DFT results

Formula; Space group; Case; Functional; Largest atomic magnetic moment from r²SCAN+U+V [μ_B]
KMo2F7; Fm-3m; element: Mo; r2SCAN+U+V (U and V by linear response); 1.75
rhombohedral Li4Fe3CrO8; R-3m; element: Fe; r2SCAN+U+V (U and V by linear response); 4.03
monoclinic Cs2Cr2Cl5F; Cc; element: Cr; r2SCAN+U+V (U and V by linear response); 3.16
rhombohedral SrOs2O6; R32; element: Os; r2SCAN+U+V (U and V by linear response); 1.25
tetragonal LiFeF4; I41md; element: Fe; r2SCAN+U+V (U and V by linear response); 4.02
FeCl2; C2/m; element: Fe; r2SCAN+U+V (U and V by linear response); 3.67
tetragonal Cs2CuMnF6; I4/mmm; element: Cu; r2SCAN+U+V (U and V by linear response); 4.13
orthorhombic RbMnWBr6; Pmma; element: W; r2SCAN+U+V (U and V by linear response); 4.59
tetragonal AgMnF3; I4/mcm; element: Mn; r2SCAN+U+V (U and V by linear response); 4.23
triclinic FePdF5; P-1; element: Pd; r2SCAN+U+V (U and V by linear response); 4.01
orthorhombic Co2CrCl6; Pnnm; element: Cr; r2SCAN+U+V (U and V by linear response); 3.51
monoclinic Mn2I3Cl; C2; element: Mn; r2SCAN+U+V (U and V by linear response); 4.41
hexagonal LiFeScS3; P6322; element: Fe; r2SCAN+U+V (U and V by linear response); 3.63
tetragonal CoFe2O2F4; P42/mnm; element: Co; r2SCAN+U+V (U and V by linear response); 3.96
monoclinic CoF3; C2/c; element: Co; r2SCAN+U+V (U and V by linear response); 3.15
orthorhombic CoMnS2; Pmc21; element: Co; r2SCAN+U+V (U and V by linear response); 4.35